Calculated properties

r2SCAN gives tetragonal Fe2CoInN (space group P4/mmm) an imaginary dielectric function ε_2 (interband only) at 0.5 eV of 25, an imaginary dielectric function ε_2 (interband only) at 0.75 eV of 40, an imaginary dielectric function ε_2 (interband only) at 1 eV of 27, an imaginary dielectric function ε_2 (interband only) at 1.25 eV of 20, an imaginary dielectric function ε_2 (interband only) at 1.5 eV of 20 and an imaginary dielectric function ε_2 (interband only) at 2 eV of 16.